Computed values

HfCuAl (Imma) | r2SCAN | distance between the nearest copper and aluminum atoms 2.55 Å | smallest copper–copper separation d_min 2.55 Å | distance between the nearest hafnium and copper atoms 2.97 Å
Pt3Al7 (Im-3m) | r2SCAN | distance between the nearest platinum and aluminum atoms 2.53 Å
Sc4CoAu (C2/c) | r2SCAN | distance between the nearest scandium and cobalt atoms 2.47 Å | distance between the nearest scandium and gold atoms 2.79 Å
Ag2 K2 S4 Sn1 (P2/c) | r2SCAN+rVV10 | distance between the nearest tin and sulfur atoms 2.41 Å | distance between the nearest silver and sulfur atoms 2.48 Å | distance between the nearest potassium and sulfur atoms 3.21 Å
Ag2 Cd1 Cs3 F9 (P-3m1) | r2SCAN | distance between the nearest silver and fluorine atoms 2.21 Å | distance between the nearest cadmium and fluorine atoms 2.22 Å | distance between the nearest cesium and fluorine atoms 3.13 Å
ZnPd(NH3)4(C2O4)2·4H2O (I222) | r2SCAN+rVV10 | distance between the nearest hydrogen and oxygen atoms 0.98 Å | distance between the nearest nitrogen and hydrogen atoms 1.02 Å | distance between the nearest carbon and oxygen atoms 1.24 Å | distance between the nearest zinc and oxygen atoms 2.03 Å | distance between the nearest nitrogen and palladium atoms 2.05 Å
Ag1 Mg2 Sc1 (I4/mmm) | r2SCAN | distance between the nearest scandium and silver atoms 2.89 Å | distance between the nearest magnesium and silver atoms 2.93 Å | smallest magnesium–magnesium separation d_min 3.06 Å
Br6 K1 Pu1 Sc1 (P-31c) | r2SCAN+U | distance between the nearest scandium and bromine atoms 2.69 Å | distance between the nearest plutonium and bromine atoms 2.98 Å | distance between the nearest potassium and bromine atoms 3.29 Å
Ni2 Ta2 Zn1 (P4/mbm) | r2SCAN | smallest nickel–nickel separation d_min 2.39 Å | distance between the nearest tantalum and nickel atoms 2.47 Å | distance between the nearest nickel and zinc atoms 2.64 Å
Ba3 Cl1 Ga1 Se4 (Pnma) | r2SCAN+rVV10 | distance between the nearest gallium and selenium atoms 2.36 Å | distance between the nearest barium and chlorine atoms 3.11 Å
ScAuZnAl (F-43m) | r2SCAN | distance between the nearest gold and aluminum atoms 2.80 Å | distance between the nearest scandium and gold atoms 2.80 Å | distance between the nearest scandium and zinc atoms 2.80 Å
Fe1 Mn1 Y1 (Imma) | r2SCAN | smallest iron–iron separation d_min 2.64 Å | smallest manganese–manganese separation d_min 2.69 Å | distance between the nearest yttrium and manganese atoms 3.11 Å
Ce5 Hf2 O12 (C2/m) | r2SCAN+U | distance between the nearest hafnium and oxygen atoms 2.05 Å | distance between the nearest cerium and oxygen atoms 2.38 Å
Cs1 O8 Pm1 Se2 (P-3) | r2SCAN | distance between the nearest selenium and oxygen atoms 1.62 Å | distance between the nearest promethium and oxygen atoms 2.33 Å | distance between the nearest cesium and oxygen atoms 3.32 Å
Ge1 Rh3 Zr2 (P63/mmc) | r2SCAN | distance between the nearest rhodium and germanium atoms 2.52 Å | distance between the nearest zirconium and rhodium atoms 2.88 Å
Co2O(PO4) (I41/amd) | r2SCAN+U | distance between the nearest phosphorus and oxygen atoms 1.54 Å | distance between the nearest cobalt and oxygen atoms 2.02 Å